- SnCdAgNaSe4 (space group I-4), temperature: 300: Boltzmann equation in PET-MAD, on a structure that the potential relaxed and DFT didn't mean LTC at 300 K (phonon Boltzmann equation, machine-learned force field) 0.48 W/mK, lattice contribution to the thermal conductivity at 300 K, maximum over all directions (Boltzmann transport, machine-learnt potential) 0.49 W/mK, smallest principal value of the MLIP-based BTE lattice thermal conductivity tensor at 300 K 0.47 W/mK, ratio of maximum to minimum directional lattice thermal conductivity at 300 K from the Boltzmann transport equation with a machine learning interatomic potential 1.06, mean lattice contribution to the thermal conductivity at 300 K with all elements monoisotopic (Boltzmann equation, machine-learnt potential) 0.48 W/mK, average phonon broadening relative to mode frequency at 300 K from the BTE with a machine-learning force field 6.37 %
- InAs (space group Pbca), temperature: 300, grain: 50: Boltzmann equation in PET-MAD, on a structure that the potential relaxed and DFT didn't mean LTC at 300 K (phonon Boltzmann equation, machine-learned force field) 7.16 W/mK, lattice contribution to the thermal conductivity at 300 K, maximum over all directions (Boltzmann transport, machine-learnt potential) 8.30 W/mK, smallest principal value of the MLIP-based BTE lattice thermal conductivity tensor at 300 K 6.55 W/mK, ratio of maximum to minimum directional lattice thermal conductivity at 300 K from the Boltzmann transport equation with a machine learning interatomic potential 1.27, mean lattice contribution to the thermal conductivity at 300 K with all elements monoisotopic (Boltzmann equation, machine-learnt potential) 7.17 W/mK, average phonon broadening relative to mode frequency at 300 K from the BTE with a machine-learning force field 1.34 % [experiment: InAs (zincblende, F-43m): thermal conductivity 27 W/(m K) (298 K)]
- zinc-blende MgSe (space group F-43m), temperature: 300: Boltzmann equation in PET-MAD, on a structure that the potential relaxed and DFT didn't mean LTC at 300 K (phonon Boltzmann equation, machine-learned force field) 24.83 W/mK, lattice contribution to the thermal conductivity at 300 K, maximum over all directions (Boltzmann transport, machine-learnt potential) 24.83 W/mK, smallest principal value of the MLIP-based BTE lattice thermal conductivity tensor at 300 K 24.83 W/mK, ratio of maximum to minimum directional lattice thermal conductivity at 300 K from the Boltzmann transport equation with a machine learning interatomic potential 1.00, mean lattice contribution to the thermal conductivity at 300 K with all elements monoisotopic (Boltzmann equation, machine-learnt potential) 27.67 W/mK, average phonon broadening relative to mode frequency at 300 K from the BTE with a machine-learning force field 0.68 %
- In5Ag3Cs2Te10 (space group C2/c), temperature: 300: Boltzmann equation in PET-MAD, on a structure that the potential relaxed and DFT didn't mean LTC at 300 K (phonon Boltzmann equation, machine-learned force field) 0.35 W/mK, lattice contribution to the thermal conductivity at 300 K, maximum over all directions (Boltzmann transport, machine-learnt potential) 0.45 W/mK, smallest principal value of the MLIP-based BTE lattice thermal conductivity tensor at 300 K 0.22 W/mK, ratio of maximum to minimum directional lattice thermal conductivity at 300 K from the Boltzmann transport equation with a machine learning interatomic potential 2.01, mean lattice contribution to the thermal conductivity at 300 K with all elements monoisotopic (Boltzmann equation, machine-learnt potential) 0.35 W/mK, average phonon broadening relative to mode frequency at 300 K from the BTE with a machine-learning force field 4.44 %
- W4ZrLi4N8 (space group P-31m), temperature: 300: Boltzmann equation in PET-MAD, on a structure that the potential relaxed and DFT didn't mean LTC at 300 K (phonon Boltzmann equation, machine-learned force field) 26.09 W/mK, lattice contribution to the thermal conductivity at 300 K, maximum over all directions (Boltzmann transport, machine-learnt potential) 35.90 W/mK, smallest principal value of the MLIP-based BTE lattice thermal conductivity tensor at 300 K 6.48 W/mK, ratio of maximum to minimum directional lattice thermal conductivity at 300 K from the Boltzmann transport equation with a machine learning interatomic potential 5.54, mean lattice contribution to the thermal conductivity at 300 K with all elements monoisotopic (Boltzmann equation, machine-learnt potential) 28.15 W/mK, average phonon broadening relative to mode frequency at 300 K from the BTE with a machine-learning force field 0.66 %
- CuFe7Au6O14 (space group R-3), temperature: 300, grain: 50: Boltzmann equation in PET-OMat, on a structure that the potential relaxed and DFT didn't mean LTC at 300 K (phonon Boltzmann equation, machine-learned force field) 15.81 W/mK, lattice contribution to the thermal conductivity at 300 K, maximum over all directions (Boltzmann transport, machine-learnt potential) 23.15 W/mK, smallest principal value of the MLIP-based BTE lattice thermal conductivity tensor at 300 K 12.14 W/mK, ratio of maximum to minimum directional lattice thermal conductivity at 300 K from the Boltzmann transport equation with a machine learning interatomic potential 1.91, mean lattice contribution to the thermal conductivity at 300 K with all elements monoisotopic (Boltzmann equation, machine-learnt potential) 15.88 W/mK, average phonon broadening relative to mode frequency at 300 K from the BTE with a machine-learning force field 1.38 %
- LiBeN (space group F-43m), temperature: 300: Boltzmann equation in PET-MAD, on a structure that the potential relaxed and DFT didn't mean LTC at 300 K (phonon Boltzmann equation, machine-learned force field) 19.51 W/mK, lattice contribution to the thermal conductivity at 300 K, maximum over all directions (Boltzmann transport, machine-learnt potential) 19.51 W/mK, smallest principal value of the MLIP-based BTE lattice thermal conductivity tensor at 300 K 19.51 W/mK, ratio of maximum to minimum directional lattice thermal conductivity at 300 K from the Boltzmann transport equation with a machine learning interatomic potential 1.00, mean lattice contribution to the thermal conductivity at 300 K with all elements monoisotopic (Boltzmann equation, machine-learnt potential) 19.73 W/mK, average phonon broadening relative to mode frequency at 300 K from the BTE with a machine-learning force field 3.55 %
- WSi2 (space group Fddd), temperature: 300: Boltzmann equation in PET-MAD, on a structure that the potential relaxed and DFT didn't (remark: without scattering by electrons; metallic, and in good metals electrons carry most of the heat; the lattice part leaves out scattering by electrons, so may be too high) mean LTC at 300 K (phonon Boltzmann equation, machine-learned force field) 16.44 W/mK, mean lattice contribution to the thermal conductivity at 300 K with all elements monoisotopic (Boltzmann equation, machine-learnt potential) 16.88 W/mK [experiment: WSi2 (I4/mmm): thermal conductivity 47.7 W/(m K) (293 K)]
- Cu2ZnTiSe4 (space group I-4), temperature: 300: Boltzmann equation in PET-MAD, on a structure that the potential relaxed and DFT didn't mean LTC at 300 K (phonon Boltzmann equation, machine-learned force field) 3.56 W/mK, lattice contribution to the thermal conductivity at 300 K, maximum over all directions (Boltzmann transport, machine-learnt potential) 3.60 W/mK, smallest principal value of the MLIP-based BTE lattice thermal conductivity tensor at 300 K 3.54 W/mK, ratio of maximum to minimum directional lattice thermal conductivity at 300 K from the Boltzmann transport equation with a machine learning interatomic potential 1.02, mean lattice contribution to the thermal conductivity at 300 K with all elements monoisotopic (Boltzmann equation, machine-learnt potential) 3.59 W/mK, average phonon broadening relative to mode frequency at 300 K from the BTE with a machine-learning force field 3.14 %
- Ta2EuS4 (space group Pmm2), temperature: 300: Boltzmann equation in PET-OMat, on a structure that the potential relaxed and DFT didn't mean LTC at 300 K (phonon Boltzmann equation, machine-learned force field) 11.09 W/mK, lattice contribution to the thermal conductivity at 300 K, maximum over all directions (Boltzmann transport, machine-learnt potential) 18.02 W/mK, smallest principal value of the MLIP-based BTE lattice thermal conductivity tensor at 300 K 5.45 W/mK, ratio of maximum to minimum directional lattice thermal conductivity at 300 K from the Boltzmann transport equation with a machine learning interatomic potential 3.31, mean lattice contribution to the thermal conductivity at 300 K with all elements monoisotopic (Boltzmann equation, machine-learnt potential) 11.34 W/mK, average phonon broadening relative to mode frequency at 300 K from the BTE with a machine-learning force field 0.38 %
- W3Zn2O8 (space group P63mc), temperature: 300, grain: 50: Boltzmann equation in PET-MAD, on a structure that the potential relaxed and DFT didn't mean LTC at 300 K (phonon Boltzmann equation, machine-learned force field) 12.07 W/mK, lattice contribution to the thermal conductivity at 300 K, maximum over all directions (Boltzmann transport, machine-learnt potential) 14.66 W/mK, smallest principal value of the MLIP-based BTE lattice thermal conductivity tensor at 300 K 6.90 W/mK, ratio of maximum to minimum directional lattice thermal conductivity at 300 K from the Boltzmann transport equation with a machine learning interatomic potential 2.12, mean lattice contribution to the thermal conductivity at 300 K with all elements monoisotopic (Boltzmann equation, machine-learnt potential) 12.32 W/mK, average phonon broadening relative to mode frequency at 300 K from the BTE with a machine-learning force field 1.05 %
- CaPd3O4 (space group Pm-3n), temperature: 300: Boltzmann equation in PET-MAD, on a structure that the potential relaxed and DFT didn't mean LTC at 300 K (phonon Boltzmann equation, machine-learned force field) 11.14 W/mK, lattice contribution to the thermal conductivity at 300 K, maximum over all directions (Boltzmann transport, machine-learnt potential) 11.14 W/mK, smallest principal value of the MLIP-based BTE lattice thermal conductivity tensor at 300 K 11.14 W/mK, ratio of maximum to minimum directional lattice thermal conductivity at 300 K from the Boltzmann transport equation with a machine learning interatomic potential 1.00, mean lattice contribution to the thermal conductivity at 300 K with all elements monoisotopic (Boltzmann equation, machine-learnt potential) 11.64 W/mK, average phonon broadening relative to mode frequency at 300 K from the BTE with a machine-learning force field 1.58 %